alpha-TeO$_{2}$, vanadium-on-tellurium substitution, each chemical potential set to the energy per atom of the pure element by HSE06 (remark: a hybrid suits this metal reservoir poorly; not checked against measurements) -> formation energy with Fermi level in mid gap -3.94 eV, most stable charge with Fermi level in mid gap 0.00 e, formation energy with Fermi level at valence band top (charge +1) -5.82 eV, formation energy with Fermi level at valence band top (charge 0) -3.94 eV, formation energy with Fermi level at valence band top (charge -1) -1.64 eV, formation energy with Fermi level at valence band top (charge -3) 4.58 eV